Calculated properties

Li4PbS3 in R-3m, no. 166 / HSE06 / theoretical bandgap energy: 2.69 eV
Li2NbF6 in P-31m, no. 162 / r²SCAN / net magnetic moment μ: 0.11 Bohr magnetons per atom
WMoSe2I2 in Imm2, no. 44 / r²SCAN / theoretical minimum vertical gap between the valence and conduction bands: 1.22 eV
MgNiGa in Cmcm, no. 63 / r²SCAN / net magnetic moment μ: 0.00 Bohr magnetons per atom